gaseous CH2(SiMe3)2⁺, doublet, cation of: bis(trimethylsilyl)methane
functional: ωB97X-D3(BJ)
minimum Hirshfeld charge on a single CH3 group: -0.01 e
highest Hirshfeld charge on any CH3 group: 0.04 e
Hirshfeld partial charge on each silicon atom: 0.44 e
Hirshfeld group charge of CH2: 0.05 e
lowest integrated Hirshfeld spin density on a single CH3 group: 0.00
maximum Hirshfeld spin on an individual CH3 fragment: 0.14

the reaction cyclo[CH2CH2CH2CHCH]* → cyclo[CH2CH2CHCHCH]* + H* on Co/Si-terminated CoSi2(110)
functional: r2SCAN+rVV10//rev-vdW-DF2
remark: not checked against measurements
reaction energy at infinite separation of the adsorbed species: 0.41 eV

isolated slab with 4 metal-atom layers built from bulk P21/c HfO2 in the (001) orientation, clean surface
functional: one-shot HSE06 on r2SCAN+rVV10 orbitals and geometries
remark: not checked against measurements
surface energy per unit area (mean of both faces): 1.59 J/m^2
energy measured from that of the bulk P21/c monoclinic structure: 654.4 meV per cation

gas-phase NbOCl2 fragmenting into NbCl2 and atomic oxygen
functional: r2SCAN-D4//ωB97X-D3(BJ)
remark: not checked against measurements
BDE at 0 K: 7.45 eV